Calculated properties

crystal	system	functional	remark	result
rutile TiO<sub>2</sub>/HfO<sub>2</sub> (110) superlattice	alternating 2 and 2 cation layers, stress-free, space group P-1	r2SCAN+rVV10	not checked against measurements	normalized projection of the VBM onto O atoms 0.99; Ti weight at the conduction band minimum (CBM) 0.91; O weight at the conduction band minimum (CBM) 0.07
perovskite BaTiO3	(001) film clamped to the lattice of SrRuO3, space group P4mm	r2SCAN+rVV10	not checked against measurements	normalized projection of the VBM onto O atoms 0.99; Ti weight at the conduction band minimum (CBM) 0.97
perovskite CaZrO3	(001) film at -1% biaxial strain, space group P21/m	r2SCAN+rVV10	not checked against measurements	normalized projection of the VBM onto O atoms 0.96; Zr weight at the conduction band minimum (CBM) 0.86; O weight at the conduction band minimum (CBM) 0.08; Ca weight at the conduction band minimum (CBM) 0.06
perovskite SrTiO3	(111) film at -0.5% biaxial strain, space group P-1	r2SCAN+rVV10	not checked against measurements; its symmetry isn't settled	normalized projection of the VBM onto O atoms 0.98; Ti weight at the conduction band minimum (CBM) 0.94